{"compound": "PdTaHg", "space_group": "P4/nmm", "method": "DFT-PBEsol", "DOS near EF (about ±0.2 eV) [states/eV per atom]": 0.433}
{"compound": "Ir2CaSiGe", "space_group": "I4mm", "system": "+2% biaxial strain in (100), no Poisson relaxation", "method": "DFT (LDA)", "DOS near EF (about ±0.2 eV) [states/eV per atom]": 0.278, "energy difference ΔE with respect to the unstrained lattice [meV per atom]": 13.87, "average in-plane normal stress (+ tensile, − compressive) [GPa]": 6.234}